Simulation summary

ωB97M-V//PBE0-D3(BJ) gives the gas-phase reaction BEt3 + NH3 → BEt2(NH2) + C2H6 (remark: not checked against measurements) a molar enthalpy of reaction, Δ_rH_m, at 298 K of -125.8 kJ mol⁻¹, a ΔG (298 K, 1 bar) of -124 kJ mol⁻¹, a ΔG (500 K, 1 bar) of -124 kJ mol⁻¹ and a ΔG (700 K, 1 bar) of -124 kJ mol⁻¹.
ωB97M(2)//PBE0-D3(BJ) gives the gas-phase reaction Al(hfac)(CH3)2 → Al(CH3)2 + hfac (hfac: hexafluoroacetylacetonate) (remark: not checked against measurements) a 298 K enthalpy of reaction of 585.0 kJ mol⁻¹.
ωB97M-V//PBE0-D3(BJ) gives the gas-phase reaction ZrCp2Cl2 + H2O → ZrCpCl2(OH) + CpH (remark: not checked against measurements) a molar enthalpy of reaction, Δ_rH_m, at 298 K of 28.4 kJ mol⁻¹, a ΔG (298 K, 1 bar) of 13 kJ mol⁻¹, a ΔG (500 K, 1 bar) of 2 kJ mol⁻¹ and a ΔG (700 K, 1 bar) of -9 kJ mol⁻¹.
r2SCAN+rVV10//PBE0-D3(BJ) predicts that the gas-phase reaction Hacac → CH3C(O)CHCCH2 + H2O (Hacac: acetylacetone (enol)) (remark: not checked against measurements) has a 298 K enthalpy of reaction of 188.1 kJ mol⁻¹.
ωB97M(2)//PBE0-D3(BJ) predicts that the gas-phase reaction SiH3(CH2SiMe3) → SiH2 + SiMe4 has a molar enthalpy of reaction, Δ_rH_m, at 298 K of 234.4 kJ mol⁻¹.
ωB97M(2)//PBE0-D3(BJ) predicts that the gas-phase reaction NH2CH2CH2NH2 → CH2CH2NH2 + NH2 (remark: not checked against measurements) has a 298 K enthalpy of reaction of 368.6 kJ mol⁻¹.
r2SCAN-D4//ωB97X-D3(BJ) predicts that the gas-phase oxidative addition Ir(MeCp) + NH3 → IrH(MeCp)(NH2) (remark: the same calculation in ωB97M-V missed its lab check on transition metals' reaction enthalpies; strong spin-orbit coupling is left out) has a H(products) − H(reactants) at 298 K of -305.1 kJ mol⁻¹.
ωB97M-V//ωB97X-D3(BJ) predicts that the gas-phase silylation MoO2Br2 + Si2H6 → MoO2(SiH3)Br + SiH3Br (remark: not checked against measurements; a species has a lower, rearranged form) has a H(products) − H(reactants) at 298 K of 21.0 kJ mol⁻¹, a free enthalpy of reaction ΔrG at 100 °C and 1 bar of 15.6 kJ mol⁻¹, a free enthalpy of reaction ΔrG at 200 °C and 1 bar of 14.3 kJ mol⁻¹, a free enthalpy of reaction ΔrG at 300 °C and 1 bar of 13.2 kJ mol⁻¹ and a free enthalpy of reaction ΔrG at 400 °C and 1 bar of 12.0 kJ mol⁻¹.
PBE0-D3(BJ)//ωB97X-D3(BJ) gives the ligand redistribution Rh(CH2CHCH2)(CO)2(g) + Zn(C2H5)2(g) → Rh(C2H5)(CO)2(g) + Zn(CH2CHCH2)(C2H5)(g) (remark: not checked against measurements) a H(products) − H(reactants) at 298 K of 92.5 kJ mol⁻¹.
ωB97M-V//ωB97X-D3(BJ) predicts that the ligand redistribution HfI4(g) + AlCl3(g) → HfClI3(g) + AlCl2I(g) (remark: not checked against measurements) has a H(products) − H(reactants) at 298 K of -5.0 kJ mol⁻¹, a free enthalpy of reaction ΔrG at 100 °C and 1 bar of -15.0 kJ mol⁻¹, a free enthalpy of reaction ΔrG at 200 °C and 1 bar of -17.8 kJ mol⁻¹, a free enthalpy of reaction ΔrG at 300 °C and 1 bar of -20.6 kJ mol⁻¹ and a free enthalpy of reaction ΔrG at 400 °C and 1 bar of -23.4 kJ mol⁻¹.
ωB97M(2)//PBE0-D3(BJ) gives the gas-phase reaction vtms → Si(CH3)2(CHCH2) + CH3 (vtms: vinyltrimethylsilane, SiC5H12) a 298 K enthalpy of reaction of 386.4 kJ mol⁻¹.
PBE0-D3(BJ) gives the gas-phase reaction Nb(NEt2)5 + NH3 → Nb(NH2)(NEt2)4 + HNEt2 (remark: not checked against measurements) a molar enthalpy of reaction, Δ_rH_m, at 298 K of -18.2 kJ mol⁻¹ and an entropy change of the reaction at 298 K and 1 bar of 62 J/(mol K).
ωB97M-V//ωB97X-D3(BJ) predicts that the gas-phase reaction Zr(N(CH3)2)4 + cyclo[CH2SiH2CH2SiH2] → Zr(CH2SiH2CH2SiH2N(CH3)2)(N(CH3)2)3 (second reactant: a molecular model of a carbosilane ring of two Si; surface modeled: a low-k organosilicate) (remark: not checked against measurements; the new group bends back onto the metal, which a surface may not allow) has a H(products) − H(reactants) at 298 K of -88.0 kJ mol⁻¹, a free enthalpy of reaction ΔrG at 100 °C and 1 bar of -9.0 kJ mol⁻¹, a free enthalpy of reaction ΔrG at 200 °C and 1 bar of 11.2 kJ mol⁻¹, a free enthalpy of reaction ΔrG at 300 °C and 1 bar of 31.0 kJ mol⁻¹ and a free enthalpy of reaction ΔrG at 400 °C and 1 bar of 50.4 kJ mol⁻¹.
CCSD(T)//ωB97X-D3(BJ) gives the gas-phase ligand exchange RhCp(CO)2 + Al(CH3)3 → Rh(CH3)(CO)2 + Al(CH3)2Cp (remark: not checked against measurements) a H(products) − H(reactants) at 298 K of 173.5 kJ mol⁻¹.
ωB97M-V//ωB97X-D3(BJ) predicts that the gas-phase reaction HfCl4 + SiH(OSiH3)3 → HfHCl3 + SiCl(OSiH3)3 (second reactant: a molecular model of a hydride; surface modeled: silica) (remark: not checked against measurements) has a H(products) − H(reactants) at 298 K of 89.6 kJ mol⁻¹, a free enthalpy of reaction ΔrG at 100 °C and 1 bar of 77.7 kJ mol⁻¹, a free enthalpy of reaction ΔrG at 200 °C and 1 bar of 74.9 kJ mol⁻¹, a free enthalpy of reaction ΔrG at 300 °C and 1 bar of 72.2 kJ mol⁻¹ and a free enthalpy of reaction ΔrG at 400 °C and 1 bar of 69.4 kJ mol⁻¹.
PBE0-D3(BJ) gives the gas-phase reaction Cu(thd)2 + HF → CuF(thd) + Hthd (thd: 2,2,6,6-tetramethyl-3,5-heptanedionato) (remark: not checked against measurements) a molar enthalpy of reaction, Δ_rH_m, at 298 K of 71.0 kJ mol⁻¹ and an entropy change of the reaction at 298 K and 1 bar of 71 J/(mol K).
ωB97M-V//PBE0-D3(BJ) gives the gas-phase reaction Cr(hfac)3 + H2O → Cr(OH)(hfac)2 + Hhfac (hfac: hexafluoroacetylacetonato) (remark: not checked against measurements) a molar enthalpy of reaction, Δ_rH_m, at 298 K of 148.3 kJ mol⁻¹, a ΔG (298 K, 1 bar) of 125 kJ mol⁻¹, a ΔG (500 K, 1 bar) of 108 kJ mol⁻¹ and a ΔG (700 K, 1 bar) of 91 kJ mol⁻¹.
r2SCAN+rVV10//PBE0-D3(BJ) gives the gas-phase reaction Ti(N(CH3)2)2Cl2 → Ti(N(CH3)2)2Cl + Cl (remark: not checked against measurements) a 298 K enthalpy of reaction of 462.2 kJ mol⁻¹.
r2SCAN-D4//PBE0-D3(BJ) predicts that the gas-phase reaction MoCpMe(CO)3 + H2 → MoCpH(CO)3 + CH4 (remark: not checked against measurements) has a molar enthalpy of reaction, Δ_rH_m, at 298 K of -92.7 kJ mol⁻¹.
r2SCAN-D4//ωB97X-D3(BJ) gives the gas-phase reaction HfCpCl3 + cyclo[OSiH2OSiH2OSiH2OSiH2] → Hf(OSiH2OSiH2OSiH2OSiH2(cyclo[CHCHCHCHCH]))Cl3 (second reactant: a molecular model of a siloxane ring of four Si; surface modeled: silica) (remark: not checked against measurements; the new group bends back onto the metal, which a surface may not allow) a H(products) − H(reactants) at 298 K of 54.1 kJ mol⁻¹.
ωB97M-V//ωB97X-D3(BJ) gives the gas-phase protolysis Ru(dmpd)2 + HCl → Ru(dmpd)Cl + Hdmpd (Hdmpd: 2,4-dimethyl-1,3-pentadiene, dmpd: 2,4-dimethylpentadienyl) (remark: this method missed its lab check on transition metals' reaction enthalpies) a H(products) − H(reactants) at 298 K of 79.1 kJ mol⁻¹, a free enthalpy of reaction ΔrG at 100 °C and 1 bar of 42.1 kJ mol⁻¹, a free enthalpy of reaction ΔrG at 200 °C and 1 bar of 33.1 kJ mol⁻¹, a free enthalpy of reaction ΔrG at 300 °C and 1 bar of 24.4 kJ mol⁻¹ and a free enthalpy of reaction ΔrG at 400 °C and 1 bar of 16.0 kJ mol⁻¹.
r2SCAN-D4//ωB97X-D3(BJ) predicts that RhCl(PF3) + N2O → RhOCl(PF3) + N2 (O transfer, gas phase) (remark: the same calculation in ωB97M-V missed its lab check on transition metals' reaction enthalpies) has a H(products) − H(reactants) at 298 K of -170.1 kJ mol⁻¹.
r2SCAN-D4//ωB97X-D3(BJ) predicts that the gas-phase reaction WF6 + Si(OH)(CH3)(OSiH3)2 → W(OSi(CH3)(OSiH3)2)F5 + HF (second reactant: a molecular model of a silanol beside a methyl; surface modeled: a low-k organosilicate) (remark: not checked against measurements) has a H(products) − H(reactants) at 298 K of -13.2 kJ mol⁻¹.
PBE0-D3(BJ) gives the gas-phase reaction P(NEt2)3 → PH(NEt2)2 + EtN=CHMe (remark: not checked against measurements) a molar enthalpy of reaction, Δ_rH_m, at 298 K of 94.4 kJ mol⁻¹ and an entropy change of the reaction at 298 K and 1 bar of 215 J/(mol K).
PW6B95-D3(BJ)//ωB97X-D3(BJ) gives the gas-phase abstraction Ir(MeCp)(chd) + H → Ir(cyclo[CH2CHCHCHCHCH])(MeCp) + H2 (chd: 1,3-cyclohexadiene) (remark: the same calculation in ωB97M-V missed its lab check on transition metals' reaction enthalpies) a H(products) − H(reactants) at 298 K of -65.1 kJ mol⁻¹.
ωB97M(2)//PBE0-D3(BJ) predicts that the gas-phase reaction PH2(OMe) → PH + MeOH (remark: not checked against measurements) has a molar enthalpy of reaction, Δ_rH_m, at 298 K of 223.2 kJ mol⁻¹.
PW6B95-D3(BJ)//ωB97X-D3(BJ) predicts that the ligand redistribution ZrCl4(g) + Si2H6(g) → ZrHCl3(g) + SiH3SiH2Cl(g) (remark: not checked against measurements) has a H(products) − H(reactants) at 298 K of 115.7 kJ mol⁻¹.
CCSD(T)//PBE0-D3(BJ) predicts that the gas-phase reaction Rh(hfac)(CO)2 + H2 → RhH(CO)2 + Hhfac (hfac: hexafluoroacetylacetonato) (remark: not checked against measurements) has a molar enthalpy of reaction, Δ_rH_m, at 298 K of 169.2 kJ mol⁻¹.
PBE0-D3(BJ)//ωB97X-D3(BJ) predicts that the gas-phase ligand exchange VOCl3 + Zn(C2H5)2 → VO(C2H5)Cl2 + Zn(C2H5)Cl (remark: not checked against measurements) has a H(products) − H(reactants) at 298 K of -58.8 kJ mol⁻¹.
r2SCAN-D4//PBE0-D3(BJ) predicts that the gas-phase reaction SiH3(SiMe3) → SiH2 + SiHMe3 has a molar enthalpy of reaction, Δ_rH_m, at 298 K of 244.8 kJ mol⁻¹.
PW6B95-D3(BJ)//ωB97X-D3(BJ) gives the gas-phase insertion reaction of SiCl2 with IrCl(CO)3 giving Ir(SiCl3)(CO)3 (remark: the same calculation in ωB97M-V missed its lab check on transition metals' reaction enthalpies) a H(products) − H(reactants) at 298 K of -211.2 kJ mol⁻¹.
PBE0-D3(BJ) gives the gas-phase reaction Zn(iPr-amd)(C2H5) → Zn(C2H5) + iPr-amd (iPr-amd: N,N'-diisopropylacetamidinate) (remark: not checked against measurements) a 298 K enthalpy of reaction of 344.7 kJ mol⁻¹ and a ΔrS(298 K, 1 bar) of 191 J/(mol K).